According to r2SCAN meta-GGA, LiTl2InF6 (Fm-3m) has a formation energy of -2.56 eV/atom.
According to r²SCAN+rVV10, the (100) surface of BaTeS3 (#62) has a surface energy of 0.38 J/m2.